crystal  space group  case  method  theoretical band gap [eV]
Hf3SnO8  C2/m, monoclinic  -  DFT-LDA  2.78
CSe  Pnma  at 1.5 GPa  vdW-DF2  2.17